Simulation summary

r²SCAN+rVV10 run on C14H16MgN2O12 (P-1, no. 2) finished: heat of formation = -0.59 eV/atom
r²SCAN+U run on Rb6CeCl8 (Fm-3m, no. 225) finished: heat of formation = -2.23 eV/atom
r²SCAN run on Pt12Cu3Al (P4/mmm, no. 123) finished: heat of formation = -0.28 eV/atom
r²SCAN run on SrYAl4 (F-43m, no. 216) finished: heat of formation = -0.39 eV/atom
r²SCAN run on NiIrGe2 (P21/m) finished: heat of formation = -0.32 eV/atom
r²SCAN run on Hf2TiZnN (P4/mmm, no. 123) finished: heat of formation = -0.89 eV/atom
r²SCAN+rVV10 run on In4SnSe7 (Pc, no. 7) finished: heat of formation = -0.62 eV/atom
r²SCAN run on HfCo4Al8 (I4/mmm, no. 139) finished: heat of formation = -0.44 eV/atom
r²SCAN run on MoCoSi (P21/m) finished: heat of formation = -0.38 eV/atom
r²SCAN run on LaCoGe (P4/nmm, no. 129) finished: heat of formation = -0.60 eV/atom
r²SCAN+rVV10 run on K(NH3)OH (C2/m, no. 12) finished: heat of formation = -0.83 eV/atom
r²SCAN run on CaPtSi (P2_1/c, no. 14) finished: heat of formation = -1.05 eV/atom